Q: What does rev-vdW-DF2 give for As incorporated on the Se sublattice (As_{Se}) (site 1 of 3) in trigonal Ti2ZrS3Se3 (P3m1) (doped with 16.7% arsenic) (remark: doubtful)?
A: The c is 17.63 Å.

Task: estimate the GGA-PBE result for rhombohedral In2GeCl3I3 (R3m) (remark: doubtful).
Answer: c 18.43 Å

Task: estimate the GGA-PBEsol result for tetragonal Cu4SiGeO8 (I-4m2) (remark: doubtful).
Answer: c 9.877 Å and average distance from Ge to its 4 nearest neighbors 1.805 Å

Task: estimate the rev-vdW-DF2 result for hexagonal MoNbTe4 (P-6m2) (remark: doubtful).
Answer: c 13.80 Å

Task: estimate the GGA-PBEsol result for In incorporated on the Cd sublattice (In_{Cd}) (site 6 of 6) in trigonal Cd6S3SeTe2 (P3m1) (1-in-18 replacement) (remark: doubtful).
Answer: c 21.15 Å and mean distance between the dopant and its 4 nearest neighbours 2.620 Å

Task: estimate the GGA-PBEsol result for Cd substituting for Ag in chalcopyrite AgGaS2 (I-42d) (25% Cd) (remark: doubtful).
Answer: c 10.88 Å and lattice volume change on a per-atom basis 3.407 %

Task: estimate the GGA-PBE result for Se incorporated on the Te sublattice (Se_{Te}) in tetragonal ZrGeTe (P4/nmm) (1-in-8 replacement) (remark: doubtful).
Answer: c 8.798 Å

Q: What does r2SCAN+D3(BJ) give for tetragonal LiOH (P4/nmm) (remark: doubtful)?
A: The c is 4.115 Å.
In the lab, it shows a = 3.557, c = 4.349 Å (tetragonal).

Q: What does PBE+D3(BJ) give for Bi incorporated on the Te sublattice (Bi_{Te}) in hexagonal Ga2TeSe (P-6m2) (1-in-8 replacement) (remark: doubtful)?
A: The c is 16.51 Å.

Task: estimate the GGA-PBE result for Zn incorporated on the Al sublattice (Zn_{Al}) in 2H-AuAlO2 (1-in-8 replacement) (remark: doubtful).
Answer: c 12.32 Å

Q: What does r²SCAN give for tetragonal CdCu2 (I41/amd) (remark: doubtful)?
A: The c is 6.992 Å.

Q: What does r²SCAN give for Cl incorporated on the Se sublattice (Cl_{Se}) in rhombohedral PbSnSeTe (R3m) (doped with 14.3% chlorine) (remark: doubtful)?
A: The c is 21.99 Å.

Task: estimate the rev-vdW-DF2 result for Mo incorporated on the Hf sublattice (Mo_{Hf}) in trigonal HfZrSe4 (P-3m1) (biaxial ε_∥ = +1.5% on (0001), doping level 1/4) (remark: doubtful).
Answer: c 12.14 Å

Task: estimate the rev-vdW-DF2 result for Bi incorporated on the Sc sublattice (Bi_{Sc}) in trigonal ScGe2SbTe5 (P3m1) (1-in-4 replacement) (remark: doubtful).
Answer: c 17.13 Å